Computed values

Compound & Case & Functional & Remark & Result \\
\hline
C-type Y$_2$O$_3$ & Bi$_{Y}$, Y site with O coordination number 6 and average bond distance 2.28 Å, supercell moment 1 μB for charge +1, 0 μB for charge 0 & DD-r²SCAN & one charge is never the lowest (negative U); the host also self-traps holes; such barriers missed their lab check, and real ones can be far lower & E$_b$,p (classical, CC diagram, q = 0 before capture) 0.49 eV; Marcus barrier for hole capture in charge state 0 0.34 eV \\
monoclinic Ga$_2$O$_3$ & Br$_{O}$, O site with Ga coordination number 3 and average bond distance 1.91 Å, supercell moment 0 μB for charge +3, 1 μB for charge +2 & HISS & one charge is never the lowest (negative U); one vibration describes it poorly; the host also self-traps holes; such barriers missed their lab check, and real ones can be far lower & E$_b$,p (classical, CC diagram, q = +2 before capture) 0.45 eV \\